| compound | symmetry | system | method | remark | result | expt. |
|---|---|---|---|---|---|---|
| Al2O6PbSr | P4/mmm | 8 GPa | PET-OMAD-S (machine-learned potential) | - | average volume per atom 10.2 Å3/atom | - |
| semi-Heusler copper manganese antimonide | - | - | r²SCAN | not the ground state | magnetic moment per atom 1.57 μB per atom | - |
| ordered Ga0.5Al0.5P | R3m | - | GGA-PBE | without LO-TO splitting | ω_max(Γ) 426 cm^-1 | - |
| Ge3Si2Sn | Imm2 | - | SevenNet-0 (machine-learned potential) | without LO-TO splitting | ω_max(Γ) 336 cm^-1 | - |
| B7Gd5V2 | Cmmm | - | PBE+U | - | maximum spin magnetic moment on a single atom 6.990 Bohr magnetons | - |
| ZrVSiGe | Pmm2 | -2.4% biaxial strain in the (001) plane | GGA-PBEsol | - | N(E) within ~0.2 eV of EF 0.897 states/eV per atom; total energy per atom referenced to zero strain 13.68 meV per atom; average in-plane stress (tensile positive) -5.788 GPa | - |
| HfPtS4 | P2/m | - | PET-OMat-S+D3(BJ) (machine-learned potential) | - | enthalpy of formation -1.01 eV per atom | - |
| Ge2NiPd | P21/m | +4.5% biaxial strain in (010), no Poisson relaxation | GGA-PBE | - | N(E) within ~0.2 eV of EF 0.394 states/eV per atom; total energy per atom referenced to zero strain 44.60 meV per atom; average in-plane stress (tensile positive) 9.493 GPa | - |
| ordered Mg0.375Zn0.625O | P3m1 | +2% biaxial strain parallel to (11-20) | GGA-PBEsol | - | electron effective mass 0.23 m_e | - |
| Ti3Nb2N5 | R-3m | at 12 GPa | GGA-PBE | - | computed band gap 0.00 eV | - |
| Mg2ZnO3 | I4/mmm | -1.6% uniaxial strain along [100] | LDA | - | lowest optical phonon frequency at Γ (imaginary shown as negative) 169.4 cm^-1 | - |
| magnesium dititanate | Cmc21 | - | AM05 | - | enthalpy of formation -3.12 eV per atom | MgTi2O5 (Cmcm): formation enthalpy = -2509.3 kJ/mol (298 K, solution calorimetry) |